First-principles data

Crystal, Symmetry, System, Method, Remark, Result
Ag2CdSiTe2Se2, C2, "N on Se's site, in the growth that favours it most", r2SCAN+rVV10 with HSE06 band edges, -, formation energy at the VBM for charge state 0 3.50 eV; formation energy at the VBM for charge state -1 3.63 eV
monoclinic zirconia, -, N-for-O substitution neighboring a N-for-O substitution (N_{O}–N_{O}), r2SCAN meta-GGA, N_O–N_O(+6) may not be converged, "complex binding energy (N_{O}²⁺ + N_{O}⁴⁺ -> (N_{O}-N_{O})⁶⁺, energy cost of separating the pair) 1.66 eV"